Task: estimate the PBEsol result for wurtzite GaN with 16.7% B on the cation sublattice (0 GPa, one Ga40B8N48 quasirandom supercell, spatially uniform +P to −P switching through P6_3/mmc).
Answer: half of the polarisation reversal 2P_s along the c-axis 142.1 μC/cm2

Task: estimate the LDA result for B4 GaN with 4.17% cation deficiency and 4.17% nitrogen deficiency in the form of charge-compensating vacancies (no applied stress, Ga46N46 supercell, polarization reversed uniformly by way of the layered hexagonal phase).
Answer: half of the polarisation reversal 2P_s along the c-axis 124.0 μC/cm2

Q: What does r2SCAN give for Sc-doped wurtzite AlN with Sc on 41.7% of cation sites, confined to alternate (0001) planes (no applied stress, Al28Sc20N48 supercell, polarization reversed uniformly by way of the layered hexagonal phase)?
A: The half of the polarisation reversal 2P_s along the c-axis is 111.6 μC/cm2.

Task: estimate the LDA result for wurtzite GaN with 50% Sc on the cation sublattice ((0001) thin film, in-plane biaxial strain -1%, one Ga24Sc24N48 quasirandom supercell, homogeneous ferroelectric switching along the path through the planar h-BN-like configuration).
Answer: half of the polarisation reversal 2P_s along the c-axis 108.0 μC/cm2